DFT results

r²SCAN+rVV10 gives LaThN<sub>2</sub>I [P2<sub>1</sub>/m] a formation energy per atom of -1.9 eV per atom.
r²SCAN predicts that TlMnTc<sub>2</sub>O<sub>8</sub> [C2/m] has a formation energy per atom of -1.6 eV per atom.
r²SCAN+U gives CdFeNpO6 [P42nm] a formation energy per atom of -2.0 eV per atom.
r²SCAN predicts that Y<sub>5</sub>Sc<sub>4</sub>In<sub>4</sub> [I4/m] has a formation energy per atom of -0.4 eV per atom.
r²SCAN gives AcIO<sub>4</sub> [P2<sub>1</sub>/c] a formation energy per atom of -1.8 eV per atom.
r²SCAN gives Ti2NbCo9 [R-3m] a formation energy per atom of -0.1 eV per atom.
r²SCAN predicts that SrAu5Ga [I-4m2] has a formation energy per atom of -0.4 eV per atom.
r²SCAN gives Sc6Mg2CO [Fm-3m] a formation energy per atom of -0.9 eV per atom.
r²SCAN predicts that Y<sub>2</sub>MnNi<sub>4</sub>Ge<sub>3</sub> [P-4m2] has a formation energy per atom of -0.6 eV per atom.
r²SCAN predicts that PbGaNbO<sub>5</sub> [C2/c] has a formation energy per atom of -2.3 eV per atom.
r²SCAN predicts that BaSr<sub>8</sub>In<sub>2</sub> [C2/m] has a formation energy per atom of -0.2 eV per atom.
r²SCAN+rVV10 gives Cs2Na2ThSe4 [C2/m] a formation energy per atom of -1.6 eV per atom.